Computed values

RPBE-D3(0) on r²SCAN+rVV10 geometries gives one HF molecule on suspended single-layer hexagonal BN containing an 16-atom vacancy of four rings fused as in pyrene, with 10 edge atoms each passivated by a single H (two-sided asymmetry of the relaxed defect, with one side defined as upper) (remark: r2SCAN+rVV10 missed its lab check on the few such cases measured; partly strain, at r2SCAN+rVV10's lattice constant; only a gas that has settled in a well meets a barrier) an energy of the penetration transition state with respect to the free gas of -0.256 eV.